Calculated properties

| Crystal | Case | Functional | Remark | Result |
|---|---|---|---|---|
| cation-codoped polar orthorhombic HfO₂ containing Al (3.12% of cation sites) and Nb (3.12% of cation sites) | no applied stress, one SQS realization with cell contents Hf₃₀AlNbO₆₄ | r2SCAN+rVV10 | not checked against measurements | calculated band gap (counting any defect levels) 3.5 eV |
| polar o-Hf₀.₅Zr₀.₅O₂ with 6.25% of the cations replaced by La and 1.56% of the O sites left vacant as compensation | (111) film, in-plane biaxial strain 0%, a single quasi-random Hf₁₅Zr₁₅La₂O₆₃ configuration, best (lowest) unconstrained path found for reversing P in 32 f.u. | HSE06 on r2SCAN+rVV10 geometries | - | calculated band gap (at the transition state) 5.2 eV |
| rutile-structured TiO₂ with Ti-site Sn substitution (1 in 8 f.u.) | coherent (101) epilayer on MoO₂ substrate, SG P1 | HSE06 on r2SCAN+rVV10 geometries | not checked against measurements; for one orientation of the dopants | calculated band gap 3.7 eV |
| La-substituted wurtzite Al₀.₇₅Sc₀.₂₅N (8.33% cation-site substitution) | (0001)-oriented film at +2% epitaxial strain, biaxial, one Al₃₂Sc₁₂La₄N₄₈ special quasirandom structure, uniform switching through the hexagonal layered (h-BN-type) phase | HSE06 on r2SCAN+rVV10 geometries | - | calculated band gap (at the transition state) 2.5 eV |
| polar o-ZrO₂ with 6.25% of the cations replaced by Ca and 3.12% of the O sites left vacant as compensation | zero pressure, single Zr₃₀Ca₂O₆₂ SQS realization, uniform (no nucleation or domain walls) switching via Pbcm with through-plane O displacement past the cations | HSE06 on r2SCAN+rVV10 geometries | the polar phase is strongly distorted | calculated band gap (at the transition state) 4.7 eV |
| monoclinic P21/c HfO₂ co-doped with La (12.5%) and Nb (12.5%) on the cation sublattice | no applied stress, one SQS realization with cell contents Hf₂₄La₄Nb₄O₆₄ | HSE06 on r2SCAN+rVV10 geometries | not checked against measurements | calculated band gap (counting any defect levels) 4.3 eV |
| cubic RuO₄ | - | rev-vdW-DF2 | on a k-mesh that can miss the band edges | calculated band gap 2.4 eV |
| cerium-doped Pca2_1 ZrO₂ (6.25% of cation sites) with the dopants filling neighbouring cation planes perpendicular to the polar c axis successively | Zr₃₀Ce₂O₆₄ cell relaxed to zero stress, spatially uniform P reversal passing through the tetragonal configuration | HSE06 on r2SCAN+rVV10 geometries | - | calculated band gap (at the transition state) 4.0 eV |
| AlN, layered hexagonal, buckling suppressed by constraint, Sc dopant on 25% of cation sites | wz (0001) in-plane lattice, ε∥ = -1%, 1 SQS, Al₃₆Sc₁₂N₄₈ | HSE06 on r2SCAN+rVV10 geometries | this method missed its lab check | calculated band gap (counting any defect levels) 2.8 eV |
| a stack of MoSe2, MoSe2 and WSe2 (bottom to top) in AbA BaB AbA stacking | sites lettered from the bottom, anions in capitals, strained to a common lattice | rev-vdW-DF2 | not checked against measurements | calculated band gap 1.0 eV |
| rutile TiO2 with 2 Mg for Ti and 2 O vacancies in 8 formula units | lowest arrangement found, stress-free, space group P1 | LDA | not checked against measurements; the rutile cell is probably only metastable | calculated band gap 2.6 eV |
| wz-GaN:Mg,Si with 8.33% Mg and 8.33% Si as percentages of all cation sites | no applied stress, one SQS realization with cell contents Ga₄₀Mg₄Si₄N₄₈ | HSE06 on r2SCAN+rVV10 geometries | this method missed its lab check | calculated band gap (counting any defect levels) 3.1 eV |
| perovskite SrTiO3 with 1 Y for Ti and 1 interstitial H in 8 formula units | lowest arrangement found, stress-free, space group P1 | DD-PBE0 on r2SCAN+rVV10 geometries | not checked against measurements | calculated band gap 3.8 eV |
| non-polar orthorhombic (Pbcn) ZrO2 with Sn on 18.8% of the cation sites | stress-free, one quasi-random Zr26Sn6O64 cell | HSE06 on r2SCAN+rVV10 geometries | not checked against measurements | calculated band gap (counting any defect levels) 5.6 eV |
| cation-codoped polar orthorhombic ZrO₂ containing Y (3.12% of cation sites) and Nb (3.12% of cation sites) | 0 GPa, one Zr₃₀YNbO₆₄ quasirandom supercell, lowest of the unconstrained ferroelectric switching paths found, 32 formula units | HSE06 on r2SCAN+rVV10 geometries | - | calculated band gap (at the transition state) 4.9 eV |
| polar o-Hf₀.₅Zr₀.₅O₂ with 9.38% of the cations replaced by Pb and 4.69% of the O sites left vacant as compensation | stress-free, one SQS (Zr₁₅Hf₁₄Pb₃O₆₁), homogeneous switching, polar layers become spacers and spacers become polar | HSE06 on r2SCAN+rVV10 geometries | - | calculated band gap (at the transition state) 4.1 eV |